Computed values

Zr6PtPb2 (P-62m, no. 189)
functional: r2SCAN+rVV10
enthalpy of formation: -0.52 eV atom⁻¹